InAlSb2 (R3m), Sn substituting for Sb (next to 3 Al and 1 In), 1 in 14
functional: DFT (PBE)
lattice constant a: 4.532 angstrom
c: 22.35 angstrom
average of the 4 shortest interatomic distances from the doping site: 2.727 angstrom
ΔV/V (per-atom volumes): -0.075 %

TiNiGe (Pnma), (100) facet, 12.2 Å thick film
functional: DFT (LDA)
γ_surf: 2.70 J/m^2

PbSi7 (R3m)
functional: DFT (PBEsol)
enthalpy of formation: 0.18 eV/atom

MgCd2C3N6 (C2/m), (010) facet, 15.5 Å thick film
functional: r2SCAN+rVV10
ionization energy: 5.07 eV